Calculated properties

## trigonal Si$_{4}$Ge$_{3}$Sn (space group No. 156), neutral Va$_\text{Si}$ (site 4 of 4), 32 atoms per supercell
PBEsol results
density of states within about 0.4 eV of the Fermi level: 0.184 states/eV per atom

## orthorhombic Sn$_{3}$CdSeTe$_{3}$ (space group No. 47)
r2SCAN results
density of states within about 0.4 eV of the Fermi level: 0.136 states/eV per atom